r2SCAN meta-GGA gives Sc<sub>3</sub>Mg<sub>2</sub>Cu<sub>2</sub> [Cmmm] a plasma frequency of 3.87 eV, a rms Fermi velocity of 3.56 ×10⁵ m/s, a resistivity times mean free path of 12.7 ×10⁻¹⁶ Ω m², a lowest plasma frequency of 2.86 eV, a highest plasma frequency of 4.39 eV and a resistivity times mean free path along best axis of 9.95 ×10⁻¹⁶ Ω m².